a dielectric-dependent hybrid + SOC run on β-(AlxGa1−x)2O3 (x = 0.75)/β-Al1.5In0.25Ga0.25O3 heterostructure, strained to β-Al1.5Ga0.5O3 (010) (remark: this method failed a lab check: barrier for holes) finished: hole barrier from the first layer into the second = 0.062 eV
r2SCAN+rVV10 run on Pd(001) on N-ended Ta2N(0001) (ε-Fe2N structure) (remark: this method failed its lab check) finished: work of separation = 2.55 J/m², work of adhesion (at most twice the metal's surface energy) = 2.55 J/m², contact angle = 78 degrees
r2SCAN+rVV10 run on Pd(111) on Na2O(111) (antifluorite structure) (remark: this method failed a lab check: a work of adhesion's change between two substrates) finished: work of separation = 0.76 J/m², work of adhesion (at most twice the metal's surface energy) = 0.76 J/m², contact angle = 127 degrees
r2SCAN+rVV10 run on R-3m PdCoO2(01-12) on I4/mmm CaO2(001) (remark: this method failed a lab check: work of separation) finished: work of separation = 0.86 J/m²
r2SCAN+rVV10 run on trigonal germanium dioxide (10-10)/hexagonal ruthenium(10-11) interface (remark: an idealized interface; this method failed its lab check) finished: inverse interface capacitance with relaxed ions = -0.8 m²/F, added equivalent oxide thickness with relaxed ions = -0.3 Å
r2SCAN with HSE06 band edges run on NbRh on InAlP2(001) (remark: this method failed its lab check) finished: electron barrier = 1.01 eV, hole barrier = 1.22 eV
r2SCAN+rVV10 with HSE06 band edges run on hexagonal terbium(0001) contact on orthorhombic Sr2PdO3(001) (remark: this method failed a lab check: a barrier's change between two metals on one substrate; 4f levels left out) finished: electron barrier = 0.92 eV, hole barrier = 1.11 eV
HSE06 + SOC run on GaAs/Al0.9375Ga0.0625As0.75P0.25 on GaAs(001) finished: electron barrier from the first layer into the second = 0.002 eV, hole barrier from the first layer into the second = 0.630 eV, theoretical first layer's gap = 1.304 eV, theoretical second layer's gap = 1.936 eV
r2SCAN with HSE06 band edges run on Ti2Ga3 on zinc oxide (0001) (remark: this method failed its lab check) finished: electron barrier = -0.85 eV, hole barrier = 3.34 eV
r2SCAN+rVV10 run on 2L-Sr2FeO3Br (remark: this method failed a lab check: normal stiffness) finished: normal stiffness = 34.3 GPa/nm
r2SCAN+rVV10 with HSE06 band edges run on P4/nmm NaMgAs(101) on Cmcm InPO4(112) finished: valence offset (film less substrate) = 4.10 eV, conduction offset (film less substrate) = 1.32 eV
r2SCAN+rVV10 run on Pm-3n V3Sn(100) on P6422 TaSi2(10-11) finished: work of separation = 4.01 J/m², shortest distance across = 2.38 Å, contact potential = -0.94 eV
r2SCAN+rVV10 with HSE06 band edges run on Pnma LaGaO3(100) on Pnma SrHfO3(001) finished: valence offset (film less substrate) = 0.07 eV, conduction offset (film less substrate) = -0.17 eV
r2SCAN+rVV10 run on cubic SiC2N4(100) (distorted by relaxation)/tetragonal molybdenum dioxide (001) interface (remark: this method missed its lab check) finished: electronic permittivity of the film's bulk crystal along the normal = 2.49
r2SCAN+rVV10 run on Tl(0001) on SnO2-ended BaSnO3(001) (cubic perovskite structure) finished: spacing = 2.44 Å
HSE06 + SOC run on germanium/ZnxMg1−xSe (x = 0.8125) heterostructure, strained to Ge (110) (remark: this method failed a lab check: barrier for electrons) finished: electron barrier from the first layer into the second = 0.095 eV